Calculated properties

With GW (G0W0@r2SCAN), we obtain for HfTi3O8 (space group P-1) a calculated band gap of 4.15 eV.
With HSE, we obtain for C₂₄H₂₂Na₂O₁₂P₄ (space group P1̄, #2) a calculated band gap of 3.78 eV.
With HSE, we obtain for Cl2 I1 Rb3 (space group P3̄m1, #164) a calculated band gap of 4.79 eV.
With HSE, we obtain for Gd4 Se4 Te3 (space group C2/m, #12) a calculated band gap of 2.12 eV.
With r2SCAN+rVV10, we obtain for Ag1 La1 P2 Se6 (space group P3̄1c, #163) a calculated band gap of 1.70 eV.
Calculations on Pt3 Sn1 Sr2 (space group R3̄m, #166) with HSE yield a calculated band gap of 0.00 eV.
With r2SCAN+rVV10, we obtain for Sr3Ce2PuAs6 (space group C2/m) a calculated band gap of 0.35 eV.
With HSE, we obtain for C3H7NO2S (space group P21/c) a calculated band gap of 5.52 eV.
With HSE, we obtain for Ba1 F4 Ge1 O1 (space group Pbcm, #57) a calculated band gap of 6.28 eV.
Calculations on Ag1 Pd1 S4 V2 (space group P3̄m1, #164) with HSE yield a calculated band gap of 0.00 eV.
With HSE, we obtain for Co1 Fr2 S2 (space group Ibam, #72) a calculated band gap of 3.12 eV.
With HSE, we obtain for LaCuSe2 (space group P3m1) a calculated band gap of 2.13 eV.
Calculations on Ti4Nb3 (space group I4/mmm) with r²SCAN yield a calculated band gap of 0.00 eV.
Calculations on In2 Np1 O6 (space group P4₂/mnm, #136) with HSE yield a calculated band gap of 3.36 eV.
With HSE, we obtain for F6 Ge1 K2 Zn1 (space group R3̄, #148) a calculated band gap of 4.85 eV.
With HSE, we obtain for Cs1 Gd2 O4 Rb1 (space group P6̄m2, #187) a calculated band gap of 4.44 eV.
Calculations on Al3 Ge2 O14 Sb1 Sr3 (space group P321, #150) with GW (G0W0@r2SCAN) yield a calculated band gap of 6.58 eV.
Calculations on Cs1 F6 Rh1 Sr1 (space group Imma, #74) with HSE yield a calculated band gap of 3.35 eV.
Calculations on Fe1 Si2 V1 (space group Immm, #71) with HSE yield a calculated band gap of 0.00 eV.
With HSE, we obtain for Pt1 Te4 V1 (space group C2/m, #12) a calculated band gap of 0.00 eV.
Calculations on Au4 Mg1 Y2 Zn3 (space group P4̄m2, #115) with r²SCAN yield a calculated band gap of 0.00 eV.
With HSE, we obtain for ordered In₀.₂Al₀.₈Sb (space group Imm2, #44) a calculated band gap of 1.60 eV.
Calculations on C₂₂H₃₂N₂NiO₁₀ (space group P1, #1) with HSE yield a calculated band gap of 4.54 eV.
With HSE, we obtain for CuMnAm2O6 (space group P21/c) a calculated band gap of 0.90 eV.
With HSE, we obtain for Ba2SnAsP (space group P21/m) a calculated band gap of 0.44 eV.
With r2SCAN+rVV10, we obtain for Ag2 Ra1 Se4 Sn1 (space group I222, #23) a calculated band gap of 0.51 eV.
With HSE, we obtain for K4 Na1 Pa3 S8 (space group R3̄m, #166) a calculated band gap of 0.00 eV.
Calculations on Li2 O6 Ru1 Te1 (space group Pnn2, #34) with HSE yield a calculated band gap of 1.73 eV.
Calculations on Mo3 Nb2 V4 (space group C2/m, #12) with r²SCAN yield a calculated band gap of 0.00 eV.
With HSE, we obtain for As4 Cd2 Cu2 Sr3 (space group P3̄m1, #164) a calculated band gap of 0.82 eV.
With HSE, we obtain for Cs3Pr2PmS6 (space group C2/m) (remark: 4f levels left out) a calculated band gap of 3.00 eV.
Calculations on Au1 Pb1 Sm1 (space group P6₃/mmc, #194) with HSE (remark: 4f levels left out) yield a calculated band gap of 0.00 eV.